DFT results

Ca2MnCrF10 (P-1), pressurized to 6 GPa by HSE06 -> magnetic moment per atom 0.50 Bohr magnetons per atom
Ti2FeCu9 (P4/mmm) by PBEsol (remark: doubtful) -> magnetic moment per atom 0.30 Bohr magnetons per atom
Sc2CrPt9 (P4/mmm) by LAK -> magnetic moment per atom 0.28 Bohr magnetons per atom
MnPd2Al4 (R-3m), keeping the MnNi2Al4 lattice by HISS -> magnetic moment per atom 0.52 Bohr magnetons per atom